First-principles data

solid Lu(C2H12B2N)3(thf) (C2H12B2N has SMILES [BH3-][N+]([BH3-])(C)C), molecular crystal, space group P21/c, 4 formula units per primitive cell by PBE0-D4//rev-vdW-DF2 (remark: the same calculation in rev-vdW-DF2 missed its lab check on differences between like compounds) → sublimation energy at 0 K without ZPE 127.5 kJ/mol, enthalpy of sublimation at 298 K, estimated as the static sublimation energy minus 2RT 122.5 kJ/mol, dispersion component (D4) of the static energy of sublimation 131.5 kJ/mol
solid Hf(C12H26N2O2)(OiPr)2 (C12H26N2O2 has SMILES CN(CCN(C)CC(C)(C)[O-])CC(C)(C)[O-]), molecular crystal, space group P-1, 2 formula units per primitive cell, hypothetical packing copied from the Ti analogue by r2SCAN+rVV10//rev-vdW-DF2 (remark: the same calculation in rev-vdW-DF2 missed its lab check on differences between like compounds) → sublimation energy at 0 K without ZPE 130.0 kJ/mol, enthalpy of sublimation at 298 K, estimated as the static sublimation energy minus 2RT 125.0 kJ/mol
sublimation 1/2 Hf2(C6H18N4Si)2(NMe2)4(s) → HfC10H30N6Si(g) (C6H18N4Si has SMILES CN(C)[Si]([N-2])(N(C)C)N(C)C), molecular crystal, space group P21/c, 2 formula units per primitive cell by PBE0-D4//rev-vdW-DF2 (remark: the same calculation in rev-vdW-DF2 missed its lab check on differences between like compounds) → sublimation energy at 0 K without ZPE 288.8 kJ/mol, ΔH_sub(298 K) 284.6 kJ/mol
solid Ir(cod)(C5H5), molecular crystal, space group P21/c, 4 formula units per primitive cell, hypothetical packing copied from the Co analogue by r2SCAN+rVV10//rev-vdW-DF2 (remark: the same calculation in rev-vdW-DF2 missed its lab check on differences between like compounds) → sublimation energy at 0 K without ZPE 111.0 kJ/mol, enthalpy of sublimation at 298 K, estimated as the static sublimation energy minus 2RT 106.0 kJ/mol
solid Ti(C5H12N3)2(C5H5)Cl (C5H12N3 has SMILES CN(C)C(=[N-])N(C)C), molecular crystal, space group P21/c, 4 formula units per primitive cell by r2SCAN-D4//rev-vdW-DF2 (remark: the same calculation in rev-vdW-DF2 missed its lab check on differences between like compounds) → sublimation energy at 0 K without ZPE 150.1 kJ/mol, enthalpy of sublimation at 298 K, estimated as the static sublimation energy minus 2RT 145.1 kJ/mol, dispersion component (D4) of the static energy of sublimation 87.6 kJ/mol
solid Y(C5HMe4)3 (C5HMe4 has SMILES Cc1c(C)c(C)[cH-]c1C), molecular crystal, space group R-3, 2 formula units per primitive cell by r2SCAN+rVV10//rev-vdW-DF2 (remark: the same calculation in rev-vdW-DF2 missed its lab check on differences between like compounds) → sublimation energy at 0 K without ZPE 159.4 kJ/mol, ΔH_sub(298 K) 155.1 kJ/mol
solid Ir(C8H8)(C5H5) (C8H8 has SMILES C1=CC=CC=CC=C1), molecular crystal, space group P21/c, 4 formula units per primitive cell, hypothetical packing copied from the Co analogue by rev-vdW-DF2 (remark: this method missed its lab check on differences between like compounds; this functional's sublimation energies depend on the pseudopotentials) → sublimation energy at 0 K without ZPE 101.1 kJ/mol, enthalpy of sublimation at 298 K, estimated as the static sublimation energy minus 2RT 96.2 kJ/mol, static sublimation energy without molecular relaxation 101.9 kJ/mol, energy change upon gas-phase geometry optimization of a molecule extracted from the crystal -0.8 kJ/mol
SiCl4(s), molecular crystal, space group P21/c, 4 formula units per primitive cell, hypothetical packing copied from the Ge analogue by rev-vdW-DF2 (remark: this method missed its lab check on differences between like compounds; this functional's sublimation energies depend on the pseudopotentials) → sublimation energy at 0 K without ZPE 50.1 kJ/mol, ΔH_sub(298 K) 45.2 kJ/mol, static sublimation energy without molecular relaxation 50.2 kJ/mol, energy change upon gas-phase geometry optimization of a molecule extracted from the crystal 0.0 kJ/mol
Zn(C5H14N2)Cl2 (solid, SMILES for C5H14N2: CN(C)CCCN), molecular crystal, space group P21/c, 8 formula units per primitive cell by r2SCAN+rVV10//rev-vdW-DF2 (remark: the same calculation in rev-vdW-DF2 missed its lab check on differences between like compounds) → sublimation energy at 0 K without ZPE 154.3 kJ/mol, enthalpy of sublimation at 298 K, estimated as the static sublimation energy minus 2RT 149.4 kJ/mol
solid Si3O3Cl6 (SMILES Cl[Si]1(Cl)O[Si](Cl)(Cl)O[Si](Cl)(Cl)O1), molecular crystal, space group P-1, 2 formula units per primitive cell by rev-vdW-DF2 (remark: this method missed its lab check on differences between like compounds; this functional's sublimation energies depend on the pseudopotentials) → sublimation energy at 0 K without ZPE 84.0 kJ/mol, ΔH_sub(298 K) 79.3 kJ/mol, static sublimation energy without molecular relaxation 84.3 kJ/mol, energy change upon gas-phase geometry optimization of a molecule extracted from the crystal -0.3 kJ/mol
solid Co(C10H20N3S2)3 (C10H20N3S2 has SMILES CCN(CC)C(=S)N=C([S-])N(CC)CC), molecular crystal, space group P21/c, 4 formula units per primitive cell by r2SCAN+rVV10//rev-vdW-DF2 (remark: the same calculation in rev-vdW-DF2 missed its lab check on differences between like compounds) → sublimation energy at 0 K without ZPE 271.2 kJ/mol, enthalpy of sublimation at 298 K, estimated as the static sublimation energy minus 2RT 266.3 kJ/mol
the sublimation CdI2(s) → CdI2(g), layered structure, space group P-3m1, 1 formula unit per primitive cell by PBE0-D4//rev-vdW-DF2 (remark: the same calculation in rev-vdW-DF2 missed its lab check on differences between like compounds) → sublimation energy at 0 K without ZPE 161.2 kJ/mol, ΔH_sub(298 K) 157.6 kJ/mol, dispersion component (D4) of the static energy of sublimation 87.8 kJ/mol
sublimation 1/2 In2(C6H9F3NO)2(Me)4(s) → InC8F3H15NO(g) (C6H9F3NO has SMILES CC(C)(C)N=C([O-])C(F)(F)F), molecular crystal, space group P21/c, 2 formula units per primitive cell, hypothetical packing copied from the Al analogue, an ordered model of a disordered crystal by r2SCAN+rVV10//rev-vdW-DF2 (remark: the same calculation in rev-vdW-DF2 missed its lab check on differences between like compounds) → sublimation energy at 0 K without ZPE 118.9 kJ/mol, enthalpy of sublimation at 298 K, estimated as the static sublimation energy minus 2RT 113.9 kJ/mol
solid Al(C9H15N2)(Me)2 (C9H15N2 has SMILES CC(C)(C)NCc1ccc[n-]1), molecular crystal, space group P21/c, 4 formula units per primitive cell by r2SCAN-D4//rev-vdW-DF2 (remark: the same calculation in rev-vdW-DF2 missed its lab check on differences between like compounds) → sublimation energy at 0 K without ZPE 110.9 kJ/mol, enthalpy of sublimation at 298 K, estimated as the static sublimation energy minus 2RT 106.0 kJ/mol, dispersion component (D4) of the static energy of sublimation 56.3 kJ/mol
solid Sn(C6H10NS2)2(C4H9)2 (C6H10NS2 has SMILES S=C([S-])N1CCCCC1, C4H9 has SMILES [CH2-]CCC), molecular crystal, space group C2/c, 2 formula units per primitive cell by r2SCAN+rVV10//rev-vdW-DF2 (remark: the same calculation in rev-vdW-DF2 missed its lab check on differences between like compounds) → sublimation energy at 0 K without ZPE 185.7 kJ/mol, enthalpy of sublimation at 298 K, estimated as the static sublimation energy minus 2RT 180.7 kJ/mol
solid C10H32Si6 (SMILES C[SiH]1[Si](C)(C)[Si](C)(C)[SiH](C)[Si](C)(C)[Si]1(C)C), molecular crystal, space group P21/c, 2 formula units per primitive cell by rev-vdW-DF2 (remark: this method missed its lab check on differences between like compounds; this functional's sublimation energies depend on the pseudopotentials) → sublimation energy at 0 K without ZPE 110.5 kJ/mol, ΔH_sub(298 K) 106.3 kJ/mol, static sublimation energy without molecular relaxation 113.9 kJ/mol, energy change upon gas-phase geometry optimization of a molecule extracted from the crystal -3.5 kJ/mol